rSCAN gives a neutral $\mathrm{V_{Ti}}$ center in Zr$_3$TiC$_4$ (Pm-3m) (32-atom cell, from the pure elements) (remark: doubtful: it includes the strain energy of another functional's geometry) a formation energy E$_f$ of 8.26 eV. DFT-PBEsol gives the (100) facet of InGaAlN$_3$ (P2$_1$) (9.8 Å film) a CBM depth below vacuum of 4.15 eV.